Simulation summary

a regular In-O bond near the interface of amorphous Al2O3 on amorphous InGaZnO4 (2.0 Å into the amorphous InGaZnO4 from interface 1, total charge 0, reaction: among the atoms of In-O + HF, a step that breaks In-O, In-O, In-O, In-O, Zn-O, O-Al and O-H and forms In-O, In-O, In-F, In-O, O-Al, O-Al and O-H) was studied in r2SCAN+rVV10 (remark: one path at one site in one model; a more direct path may be much lower; not checked against measurements), where its energy of the transition state relative to the neutral site alone and HF in the gas equals -0.40 eV. a regular Si-N bond near the interface of Si2N2O on Si(001) (2.2 Å into the amorphous Si2N2O from interface 1, total charge 0, reaction: Si-N + HF → Si-F + H-N) was studied in r2SCAN+rVV10 (remark: one path at one site in one model; the bonds that change differ from those named; may include a change elsewhere in the stack; more than one step, with one saddle converged; not checked against measurements), where its energy of the transition state relative to the neutral site alone and HF in the gas equals 1.10 eV. Within r2SCAN, regular Al-O bond near the a-Al2O3/a-In3GaZn2O8 interface (2.8 Å into the amorphous Al2O3 from interface 2, total charge 0, reaction: among the atoms of Al-O + HF, a step that breaks O-Al, Al-O, Al-O and O-H and forms Al-O, Al-O and O-H) (remark: one path at one site in one model; a more direct path may be much lower; an end point may not be fully relaxed; more than one step, with one saddle converged; not checked against measurements) is found to have an energy of the transition state relative to the neutral site alone and HF in the gas of 0.33 eV. a regular Si-N bond near the interface of nitrided SiO2 on 4H-SiC(11-20) (0.8 Å into the 4H-SiC from interface 1, total charge 0, reaction: among the atoms of Si-N + HF, a step that breaks F-H and forms Si-F and N-H) was studied in RPBE (remark: one path at one site in one model; a more direct path may be much lower; not checked against measurements), where its energy of the transition state relative to the neutral site alone and HF in the gas equals 2.21 eV.